Simulation summary

A neutral Ge monovacancy (VGe) in Pd$_{3}$Sr$_{2}$Ge (space group R-3m, #166) (24-atom supercell) was studied in r2SCAN+SOC, where its mean density of states in a window of roughly ±0.4 eV centred on E$_{F}$ equals 0.383 states/eV per atom.
A neutral Sb-on-Al antisite (SbAl) in ordered Ga$_{0.75}$Al$_{0.25}$P$_{0.75}$Sb$_{0.25}$ (space group Amm2, #38) (32-atom supercell) was studied in GGA-PBEsol, where its computed highest occupied to lowest unoccupied eigenvalue gap equals 0.000 eV.
ordered Ti$_{2}$Ru$_{3}$BiSb$_{0.5}$As$_{0.5}$ (space group Cm, #8) was studied in PET-OMAD-S+D3(BJ) (machine-learned potential), where its transverse sound velocity v$_{t}$ of the polycrystalline aggregate equals 2.774 km/s and its Debye temperature Θ$_{D}$ from the average sound velocity equals 366.2 K.
Within GGA-PBEsol, ordered MgSe$_{0.25}$S$_{0.25}$Te$_{0.5}$ (space group I-4, #82) is found to have a formation energy from the elements of -1.05 eV atom⁻¹.
Nb$_{12}$TiTa$_{2}$ (space group I4/m, #87) was studied in SevenNet-0 (machine-learned potential), where its elastic modulus C$_{44}$ equals 2.59 GPa, its highest phonon frequency at q = 0 for the cell used in the calculation equals 151.5 1/cm, its mixing energy relative to TiNb$_{4}$ and TaNb$_{4}$ in the I4/m structure equals 2.392 meV/atom, its Voigt-Reuss-Hill Poisson ratio ν$_{VRH}$ equals 0.478, its longitudinal sound velocity v$_{l}$ (polycrystalline) equals 4.425 km/s and its transverse sound velocity v$_{t}$ of the polycrystalline aggregate equals 0.900 km/s.
FeCuO (space group P4/nmm) was studied in HSE (remark: not the ground state), where its magnetic moment per atom equals 1.34 Bohr magnetons per atom.
A (100) slab of RhSrGe$_{3}$ (space group I4mm, #107) (6.6-Å-thick slab) was studied in r²SCAN, where its mean density of states in a window of roughly ±0.2 eV centred on E$_{F}$ equals 0.478 states/eV per atom.
A neutral N monovacancy (VN) (site 3 of 4) in GaIn$_{5}$N$_{6}$ (space group R3, #146) (24-atom supercell) was studied in r²SCAN, where its average outward displacement of the defect's nearest neighbors equals -0.089 angstrom and its maximum atomic displacement in the host lattice equals 0.096 angstrom.